Simulation summary

According to RPBE, O2 on an initially clean (110) surface of NiAl (coverage 1.08 per nm², reacted: split into 2 × O (on Al and Ni), 1 O-O bond opened) has a closest bonding distance of adsorbate O to surface Al of 1.83 angstrom. At the detailed balance with unit sticking on optB88-vdW//rev-vdW-DF2 level, MoOBr4 adsorbed on the Mo (321) facet (remark: the same calculation in rev-vdW-DF2 missed its lab check on binding energies; some starts fell apart, so it may be short-lived) shows a log10(k_des/s⁻¹) at 200 °C of -51.1, a log10(k_des/s⁻¹) at 300 °C of -39.2 and a log10(k_des/s⁻¹) at 400 °C of -30.8. At the r2SCAN level, an H atom (neighbours Zn at 1.63 Å (which has 3 O), Zn at 1.84 Å (4 O); nearest O at 2.54 and 2.68 Å) at interstitial H (charge -1; as H on metal; nearest metals Zn at 1.6 Å, Zn at 1.8 Å, Zn at 2.3 Å, Zn at 3.1 Å and In at 3.3 Å) in non-crystalline In-Zn oxide of metal composition In:Zn = 1:2 (remark: such values missed their lab check, which had only other elements; a learned potential made the glass; usually not the lowest form at this charge; includes a lasting rearrangement of the glass) shows a ²H quadrupole coupling C_Q (eQV_zz/h) of 0.052 MHz and a ηQ of 0.34. According to r2SCAN, an O atom (bonded to 2 In and 1 Ga; 3.88 Å from the defect) at interstitial H (charge -1; as H on metal; nearest metals In at 1.8 Å, In at 1.9 Å, Zn at 2.8 Å, Zn at 3.0 Å and Zn at 3.3 Å) in amorphous InGaZnO4 of low density (5.24 g/cm³) (remark: such values missed their lab check; a learned potential made the glass; usually not the lowest form at this charge; includes a lasting rearrangement of the glass) has a nuclear quadrupole coupling constant C_Q of ¹⁷O of 4.62 MHz and a ηQ of 0.42. According to r2SCAN+rVV10, the reaction FC6H4NH2 → FC6H4NH2* (which only swaps a proton with the surface) on amorphous HfO2 with 6.7 OH per nm² (1.19 nm² cell) (remark: one patch of a glass that a learned potential made; the saddle may be that of another motion) has a dTS(H–O) of the bond formed in the reaction of 0.97 angstrom, a dTS(N–Hf) of the bond formed in the reaction of 2.24 angstrom, a dTS(N–H) of the bond cleaved in the reaction of 2.55 angstrom, a lower bound on the saddle-point imaginary frequency of 407 cm^-1 and a ZPE correction to the transition-state energy, relative to the separated reactants of 0.01 eV. At the r2SCAN+rVV10 level, the reaction O-H* + SiH2I2 → O-SiH2I* + HI at a full inhibitor layer of (dimethylamino)trimethylsilane (bound by SiMe3(NMe2) + H* → SiC3H9* + C2H7N; 0.7 per nm²) on SiOCH model surface of methylated a-SiO2 (2.8 Si-CH3/nm², 1.4 OH/nm²) (1.45 nm² cell) (remark: not checked against measurements; one patch of a glass that a learned potential made; the slab may have a lower form) shows a transition-state energy referenced to the reactants at infinite separation of 0.81 eV, a transition-state energy relative to the adsorbed state of 1.31 eV, a shift of the transition-state energy by the inhibitor, inhibited less uninhibited surface, each at its best site of 0.54 eV, a reaction energy from the separated reactants to the adsorbed products of -0.13 eV and a ΔE, separated reactants → separated products of 0.15 eV. At the LDA level, a single GeSe sheet adopting the SnS crystal structure (at +2% biaxial strain, relaxed from a polar start) (remark: not checked against measurements) shows a vacuum-aligned VBM (upper-side vacuum) of -4.756 eV and a conduction-band minimum (CBM) measured from the upper-surface vacuum level of -3.744 eV. At the binary-encounter-Bethe (BEB) theory on Hartree-Fock orbitals with an ωB97M-V threshold level, gaseous SeOF3 (name: trifluorooxoselenium) (remark: not checked against measurements) shows a peak total electron-impact ionisation cross-section of 6.63 Å² and a position of the maximum in the electron ionisation cross-section of 115 eV. At the r2SCAN-D4/SMD//B3LYP-D4 level, F⁻-mediated splitting of SiH2F-GeH3 (SiGe model cluster) at its Si–Ge bond under aqueous conditions (3 further explicit waters, etchant at 1 mol/L, associative path) (remark: this method missed its lab check; ωB97M-V's barriers for Ge and SiGe are far above those from measured etch rates) shows a ΔG‡(25 °C, largest rise from reactants or any earlier minimum) of 45.7 kJ mol⁻¹ and a log10 of the per-bond transition state theory rate in s⁻¹ at 25 °C in 1 M etchant of 4.8. According to RPBE ΔSCF on r2SCAN+rVV10 geometries, a C atom (in C4CrO4; bonded to O and Cr; one of 3 alike) of reacted Cr(CO)6 (split into C4CrO4 (on Ir) and 2 × CO (on Ir)) on bare Ir(111) slab (coverage 0.98 per nm²) (remark: not checked against measurements; other products may be lower) has a carbon 1s binding energy plus the work function of the adsorbate-free surface, relative to the 1s binding energy of carbon bonded to oxygen and chromium in Cr(CO)6 vapor of -2.71 eV. According to ωB97M-V/SMD//B3LYP-D4, the Ti(OH)3-NHTi(OH)3 + OH⁻ reaction in water (Ti–N cleavage, cluster model of an oxidized Ti nitride surface) (3 further explicit waters, etchant at 1 mol/L, hydrolysis) (remark: this method missed its lab check; the metal has fewer neighbors than in many solids, so may react far more easily than its film; the metal may hold too few waters; ωB97M-V's barriers on metals are below measured ones; forms with a further bridge, which can be much lower, were left out) has an electronic part (gas phase) of the Gibbs activation barrier at 25 °C of 9.4 kJ mol⁻¹, an implicit solvation contribution to the free energy barrier at 25 °C of 30.6 kJ mol⁻¹, a ΔZPE‡ at 25 °C of -20.2 kJ mol⁻¹, a thermal enthalpy term in the activation free energy at 25 °C of 3.9 kJ mol⁻¹ and a −TΔ‡S (25 °C) of -9.0 kJ mol⁻¹. At the ωB97M-V/SMD//B3LYP-D4 level, the Si-N cleavage reaction in silicon nitride wet etching by aqueous HF2⁻ (model cluster Si(OH)2F-NHSiH3) (3 further explicit waters, etchant at 1 mol/L, associative path) (remark: this method missed its lab check) shows an electronic energy change on forming the reactant complex from the isolated reactants of -56.7 kJ mol⁻¹, an electronic energy of the first transition structure (Si–F formation accompanied by H transfer) measured from the reactants at infinite separation of -32.8 kJ mol⁻¹, a ΔEel (separated reactants → INT1 adduct) of -74.5 kJ mol⁻¹, a relative electronic energy of TS2 (2 H transfers, separated reactants as zero) of -42.5 kJ mol⁻¹, a relative electronic energy of the second intermediate (adduct, separated reactants set to zero) of -84.3 kJ mol⁻¹ and an electronic energy change from the separated reactants to transition state 3 (Si-N bond dissociation) of -77.7 kJ mol⁻¹. At the r2SCAN level, N on B's site next to interstitial H in h-BN [P63/mmc] (at the measured lattice, charge +1, C3v symmetry, atom: the defect's N, with 1 H and 3 N as neighbours) shows an on-site force constant along the stiffest axis (all other atoms fixed) of 60.5 eV/Å², a middle eigenvalue of the on-site force-constant matrix with all other atoms held fixed of 39.3 eV/Å² and a smallest eigenvalue of the on-site force-constant matrix with all other atoms held fixed of 39.1 eV/Å². At the B2GP-PLYP-D3(BJ)//ωB97X-D3(BJ) level, the gas-phase DEA reaction HfF3 + e⁻ → HfF2 + F⁻ (remark: not checked against measurements; the spin-orbit correction may lower a closed shell slightly too much) shows a thermodynamic threshold energy at 0 K of 3.34 eV. According to ωB97M-V//ωB97X-D3(BJ), CHF2Br⁺ → CHF2⁺ + Br (gas phase) (remark: not checked against measurements) has a fragmentation energy at 0 K of 0.63 eV. According to r2SCAN, interstitial H (H_i) in beta-silicon nitride (net spin 0 μB at charge +1 and 1 μB at charge 0, in a metastable form at charge +1) (remark: a lower electronic state was found; one charge is never the lowest (negative U); such values missed their lab check) has a lattice relaxation energy in charge state +1, starting from the relaxed structure of charge state 0 of 3.78 eV. According to ωB97M-V//PBE0-D3(BJ), the gas-phase reaction BiI3 + H2O → BiI2(OH) + HI (remark: not checked against measurements) has a reaction enthalpy at 298 K of 92.7 kJ mol⁻¹, a G(products) − G(reactants) at 298 K and 1 bar of 88 kJ mol⁻¹, a G(products) − G(reactants) at 500 K and 1 bar of 84 kJ mol⁻¹ and a G(products) − G(reactants) at 700 K and 1 bar of 79 kJ mol⁻¹. At the HSE06 level, Y,F-codoped t-Hf0.5Zr0.5O2 (P42/nmc) with 6.25% Y on the cation sublattice and 3.12% F on the anion sublattice (stress-free, one quasi-random Hf15Zr15Y2O62F2 cell) (remark: not checked against measurements; the tetragonal cell is distorted, and is tetragonal only on average) shows a computed energy band gap (counting any defect levels) of 5.88 eV. At the HSE06 level, Au on Pt's site beside a vacancy of Se in free-standing monolayer 1T-PtSe2 (remark: depends on the cell's size; a hybrid suits the metal reservoir poorly; not checked against measurements) shows a formation energy when neutral (from fcc Au, fcc Pt and solid Se) of 3.43 eV. According to r2SCAN+rVV10//rev-vdW-DF2, the reaction Ti(C6H6)2* → Ti(cyclo[CCHCHCHCHCH])(C6H6)* + H* on Al-terminated Al3Ti(110) (remark: the same calculation in rev-vdW-DF2 missed its lab check; may include the slab's own magnetism; the barrier may be too low, as DFT didn't follow the whole path) has a reaction barrier measured from the adsorbed reactant of 0.69 eV and a saddle-point energy with respect to the gaseous reactant of -0.10 eV. At the PBE0-D3(BJ) level, the gas-phase reaction CuCp(CO) → CuCp + CO (remark: this method missed its lab check) shows a reaction enthalpy for bond cleavage at 298 K of 205.3 kJ mol⁻¹ and a ΔrS(298 K, 1 bar) of 154 J/(mol K). At the rev-vdW-DF2 level, the reaction Ti(CH3)* → Ti* + CH3* on Si-terminated TiSi(210) (axes b < c < a) (remark: this method missed its lab check) shows a reaction barrier measured from the adsorbed reactant of 1.09 eV. At the ωB97M-V//ωB97X-D3(BJ) level, gaseous NH2CH2CH2NH (remark: not checked against measurements) shows a first adiabatic ionization energy (cation relaxes to a rearranged structure) of 5.00 eV. At the CCSD(T)//ωB97X-D3(BJ) level, the gas-phase dissociative ionization e⁻ + BH3(NMe3) → BH3 + NMe3⁺ + 2 e⁻ (remark: not checked against measurements) shows a thermodynamic threshold energy at 0 K of 9.39 eV.